Simulation summary

Task: estimate the PBEsol result for hexagonal CsBaSb (space group P63/mmc, #194).
Answer: hole effective mass (harmonic mean over directions) 0.134 m0, Voigt–Reuss–Hill shear modulus 16.31 GPa, Young's modulus (Voigt–Reuss–Hill average) 39.71 GPa, elastic stiffness c11 47.16 GPa, elastic stiffness c12 18.26 GPa and elastic stiffness c13 10.70 GPa